Calculated properties

r²SCAN run on wurtzite AlN (space group P63mc), Li on Al's site next to interstitial H, charge +1, Cs symmetry, atom: the defect's Li, with 1 H, 4 N and 3 Al as neighbours (remark: the ground state's spin is unsure) finished: on-site force constant (stiffest axis, with all other atoms held) = 6.93 eV/Å², on-site force constant (middle axis, with all other atoms held) = 5.79 eV/Å², on-site force constant (softest axis, with all other atoms held) = 4.37 eV/Å²
r²SCAN run on rhombohedral lanthanum aluminum oxide (space group No. 167), Hf_Al-Si_Al associate, charge +2, C1 symmetry, atom: the defect's Si, with 6 O as neighbours finished: on-site force constant (stiffest axis, with all other atoms held) = 29.3 eV/Å², on-site force constant (middle axis, with all other atoms held) = 23.8 eV/Å², on-site force constant (softest axis, with all other atoms held) = 23.0 eV/Å²